First-principles data

* CsSnBr₃ (R3̄c): DFT-HSE06 average volume per atom 40 Å3/atom